{"formula": "isolated system of one neutral manganese atom and one neutral yttrium atom", "case": "lowest-energy state found, with respect to the isolated atoms", "xc": "scalar-relativistic Hartree-Fock", "remark": "not checked against measurements", "pair potential V(r) at r = 1.2 Å [eV]": 48.23, "pair potential V(r) at r = 1.3 Å [eV]": 32.79, "pair potential V(r) at r = 1.4 Å [eV]": 23.16, "pair potential V(r) at r = 1.5 Å [eV]": 16.52, "pair potential V(r) at r = 1.6 Å [eV]": 12.15, "pair potential V(r) at r = 1.8 Å [eV]": 6.873}
{"formula": "an isolated pair of neutral Cl and Xe atoms", "case": "lowest electronic state found, relative to the separate atoms", "xc": "scalar-relativistic MP2", "remark": "not checked against measurements", "pair potential V(r) at r = 0.9 Å [eV]": 256.2, "pair potential V(r) at r = 1 Å [eV]": 176.6, "pair potential V(r) at r = 1.1 Å [eV]": 122.9, "pair potential V(r) at r = 1.2 Å [eV]": 84.69, "pair potential V(r) at r = 1.3 Å [eV]": 57.68, "pair potential V(r) at r = 1.4 Å [eV]": 39.27}
{"formula": "isolated system of one neutral vanadium atom and one neutral lutetium atom", "case": "lowest-energy state found, with respect to the isolated atoms", "xc": "scalar-relativistic ωB97M-V", "remark": "not checked against measurements", "pair potential V(r) at r = 1.3 Å [eV]": 29.73, "pair potential V(r) at r = 1.4 Å [eV]": 18.16, "pair potential V(r) at r = 1.5 Å [eV]": 10.96, "pair potential V(r) at r = 1.6 Å [eV]": 6.604, "pair potential V(r) at r = 1.8 Å [eV]": 2.297, "pair potential V(r) at r = 2 Å [eV]": 0.622}
{"formula": "isolated system of one neutral gallium atom and one neutral antimony atom", "case": "lowest-energy state found, with respect to the isolated atoms", "xc": "scalar-relativistic CCSD(T)", "remark": "not checked against measurements", "pair potential V(r) at r = 1.4 Å [eV]": 27.59, "pair potential V(r) at r = 1.5 Å [eV]": 17.60, "pair potential V(r) at r = 1.6 Å [eV]": 10.99, "pair potential V(r) at r = 1.8 Å [eV]": 3.657, "pair potential V(r) at r = 2 Å [eV]": 0.526, "pair potential V(r) at r = 2.2 Å [eV]": -0.781}
{"formula": "isolated system of one neutral nickel atom and one neutral molybdenum atom", "case": "lowest-energy state found, with respect to the isolated atoms", "xc": "scalar-relativistic MP2", "remark": "not checked against measurements; less sure, as one determinant describes the pair poorly; far from CCSD(T), as second order isn't enough", "pair potential V(r) at r = 1.3 Å [eV]": 20.39, "pair potential V(r) at r = 1.6 Å [eV]": 1.662, "pair potential V(r) at r = 1.8 Å [eV]": -2.383}
{"formula": "isolated system of one neutral helium atom and one neutral calcium atom", "case": "lowest-energy state found, with respect to the isolated atoms", "xc": "scalar-relativistic LDA", "remark": "not checked against measurements", "pair potential V(r) at r = 2 Å [eV]": 0.603, "pair potential V(r) at r = 2.2 Å [eV]": 0.419, "pair potential V(r) at r = 2.4 Å [eV]": 0.299, "pair potential V(r) at r = 2.6 Å [eV]": 0.208, "pair potential V(r) at r = 2.8 Å [eV]": 0.139, "pair potential V(r) at r = 3 Å [eV]": 0.088}
{"formula": "isolated system of one neutral hydrogen atom and one neutral tungsten atom", "case": "lowest-energy state found, with respect to the isolated atoms", "xc": "scalar-relativistic PBE0", "remark": "not checked against measurements", "pair potential V(r) at r = 0.3 Å [eV]": 498.1, "pair potential V(r) at r = 0.35 Å [eV]": 342.1, "pair potential V(r) at r = 0.4 Å [eV]": 243.1}
{"formula": "an isolated pair of neutral Ag and Hg atoms", "case": "lowest electronic state found, relative to the separate atoms", "xc": "scalar-relativistic MP2", "remark": "not checked against measurements", "pair potential V(r) at r = 1.6 Å [eV]": 24.34, "pair potential V(r) at r = 1.8 Å [eV]": 9.668, "pair potential V(r) at r = 2 Å [eV]": 3.468, "pair potential V(r) at r = 2.2 Å [eV]": 0.957, "pair potential V(r) at r = 2.4 Å [eV]": 0.025, "pair potential V(r) at r = 2.6 Å [eV]": -0.260}